DFT results

At the r2SCAN+rVV10 with PBEsol's Born charges and ε∞ level, a rutile cell of 8 TiO₂ formula units with substitution of 1 Sr for Ti and 2 F for O (lowest arrangement found, stress-free, space group Imm2, the ideal rutile cell's axes a ≤ b, single domain at 0 K and fixed strain) (remark: this method missed its lab check; undoped rutile TiO2 comes out much too soft) shows a lowest principal value of the static dielectric constant κ of 13.1, a principal static dielectric constant ε2 (ε1 ≤ ε2 ≤ ε3) of 30.6 and a largest principal component of the total (electronic + ionic) static dielectric tensor of 57.7. According to PBEsol on HSE06 geometries, a pair made of oxygen-site carbon and silicon-site arsenic in α-quartz SiO₂ (charge 0, spin 1/2, about C1 symmetry, nucleus: Si with 3 O at 1.60 to 1.63 Å and 1 C at 1.85 Å, 1.85 Å from the atom with the most spin) (remark: the isotropic part lacks core polarization) has an isotropic part of the ²⁹Si hyperfine tensor of 38.3 MHz and a silicon-29 dipolar hyperfine coupling constant (A∥ − A_iso)/2 of -2.00 MHz.